DFT results

A C atom (in C3H9Si; bonded to 3 H and Si; one of 3 alike) of reacted SiHMe3 (split into C3H9Si (on Co) and H (on Co and Si)) on (111)-oriented CoSi$_2$ with a bare surface ending in the atomic planes Si, Co, Si (at a coverage of 0.91/nm²) was studied in PBEsol ΔSCF on r2SCAN+rVV10 geometries (remark: not checked against measurements; other products may be lower), where its core-level C 1s binding-energy shift (relative to C bonded to 3 H and Si in gaseous SiHMe3, after adding the adsorbate-free surface's work function) equals -1.63 eV.
A C atom (bonded to O and 2 C, and to Mo of the surface) of intact adsorbed acetone on Mo(110) (clean surface) (at a coverage of 0.89/nm²) was studied in r2SCAN ΔSCF on r2SCAN+rVV10 geometries (remark: not checked against measurements), where its core-level C 1s binding-energy shift (relative to C bonded to O and 2 C in gaseous acetone, after adding the adsorbate-free surface's work function) equals -3.96 eV, its initial-state part of the C 1s shift (relative to C bonded to O and 2 C in gaseous acetone, after adding the adsorbate-free surface's work function) equals -0.03 eV and its final-state (screening) part of the C 1s shift (relative to C bonded to O and 2 C in gaseous acetone, after adding the adsorbate-free surface's work function) equals -3.93 eV.